r2SCAN meta-GGA gives FeO2 (space group No. 102) (uniaxial strain ∥ [100]: +0.8%) (remark: doubtful: so small a gap may close between the k-points) a calculated bandgap energy of 0.05 eV. WC predicts that Zr2Ru (space group No. 164) (same cell size and shape as Ta2Ru) has a calculated bandgap energy of 0.00 eV. sX-LDA predicts that Sn3S4Te2 (space group P3m1) has a calculated bandgap energy of 0.00 eV. DFT (PBEsol) gives MgMoF6 (space group R-3) a calculated bandgap energy of 0.00 eV. DFT-LDA predicts that In5AsSb4 (space group I-4m2) (on the lattice of Ga5AsSb4) has a calculated bandgap energy of 0.26 eV. DFT-LDA predicts that Zr2AlN (space group No. 160) (same cell size and shape as Zr2GaN) has a calculated bandgap energy of 0.00 eV. HSE06 hybrid DFT predicts that Nb7Au (space group No. 123) has a calculated bandgap energy of 0.00 eV. HISS gives WMo2 (space group No. 2) (biaxially strained by +3% in the (010) plane, cell otherwise fixed) a calculated bandgap energy of 0.00 eV. HSE06 hybrid DFT predicts that Ba2SrCu6Ga3 (space group No. 12) has a calculated bandgap energy of 0.00 eV. HSE06 hybrid DFT gives CuGaAl2 (space group Cmcm) a calculated bandgap energy of 0.00 eV. HSE06 hybrid DFT predicts that Cd3HgZn3S7 (space group No. 160) has a calculated bandgap energy of 1.67 eV. BEEF-vdW predicts that TiGe (space group P213) (on the lattice of CrGe) has a calculated bandgap energy of 0.00 eV.